Calculations on Rh2Pt3 [I4/mmm] with DFT (r2SCAN) yield a lattice constant a of 2.748 Å, a lattice constant c of 19.41 Å, a density of 17.92 g/cm³, a mean distance to the nearest neighbour of 2.729 Å and a shortest distance between two atoms of 2.726 Å.
With DFT (r2SCAN), we obtain for the point defect Ta_{Sc} in YSc2Pt9 [P4/mmm] (1 of 4 replaced) a lattice constant a of 4.018 Å, a lattice constant c of 12.03 Å, a mean distance from the doped site to its 12 nearest neighbours of 2.793 Å and a change in volume per atom of -0.274 %.
Calculations on the point defect Bi_{Ge} in rutile germanium dioxide [P4_2/mnm] (1 of 8 replaced) with DFT (r2SCAN) yield a lattice constant a of 4.520 Å, a lattice constant c of 2.960 Å, a mean distance from the doped site to its 6 nearest neighbours of 2.131 Å and a change in volume per atom of 7.850 %.
Calculations on Mn substituting for V (site 3 of 3) in Ti4V3C3N4 [R3m] (11.1% Mn) with DFT (r2SCAN) (remark: doubtful) yield a lattice constant a of 3.001 Å, a lattice constant c of 51.15 Å, a mean distance from the doped site to its 6 nearest neighbours of 2.094 Å and a change in volume per atom of 1.722 %.